Within r2SCAN, MnZnGa (space group Cmcm) is found to have a maximum integrated spin magnetization within an atomic sphere of 3.47 Bohr magnetons. monoclinic Ag$_2$Bi$_2$NpS$_6$ (space group C2/m) was studied in r2SCAN+rVV10, where its maximum integrated spin magnetization within an atomic sphere equals 2.97 Bohr magnetons. tetragonal CoRhIrPt (space group P4mm) was studied in r2SCAN, where its maximum integrated spin magnetization within an atomic sphere equals 2.07 Bohr magnetons. Within r2SCAN, MnAl3 (space group Pmmn) is found to have a maximum integrated spin magnetization within an atomic sphere of 2.80 Bohr magnetons. tetragonal rubidium tetrafluoroferrate(III) (space group P4/mmm) was studied in r2SCAN+U, where its maximum integrated spin magnetization within an atomic sphere equals 4.03 Bohr magnetons. Within r2SCAN+rVV10, orthorhombic La$_2$CoC (space group Immm) is found to have a maximum integrated spin magnetization within an atomic sphere of 0.45 Bohr magnetons. Within r2SCAN+rVV10, hexagonal CsGdTeS (space group P-6m2) is found to have a maximum integrated spin magnetization within an atomic sphere of 6.99 Bohr magnetons and a stabilization energy of the best altermagnetic state over the best competing magnetic state of -1.5 meV per magnetic atom. Within r2SCAN, tetragonal Co$_2$NiAlC (space group P4/mmm) is found to have a maximum integrated spin magnetization within an atomic sphere of 0.94 Bohr magnetons, a mean spin-splitting energy over the uppermost 1 eV of the occupied bands of 0.295 eV, a mean spin-splitting energy over the first 1 eV of the unoccupied bands of 0.33 eV, a maximum spin polarisation of the current of 5 % and a stabilization energy of the best altermagnetic state over the best competing magnetic state of 0.0 meV per magnetic atom.